{"compound": "RbTlMnCl₄", "space_group": "No. 11", "method": "r²SCAN+U+rVV10", "energy of formation [eV per atom]": -1.65}